{"compound": "orthorhombic Ni₃Sm₂Si₅", "space_group": "Ibam", "method": "r2SCAN", "unscreened plasma frequency [eV]": 3.26, "v_F,rms [×10⁵ m/s]": 5.18, "ρλ [×10⁻¹⁶ Ω m²]": 25.7, "lowest free-carrier plasma energy [eV]": 2.55, "largest principal plasma frequency [eV]": 3.65, "ρλ along the most favorable axis [×10⁻¹⁶ Ω m²]": 20.7}